CsRbCl2 [P4/mmm] was studied in PBEsol+D3 (remark: doubtful: it includes the strain energy of another functional's geometry), where its formation energy referenced to the Fm-3m phases of CsCl and RbCl equals 12.45 meV/atom.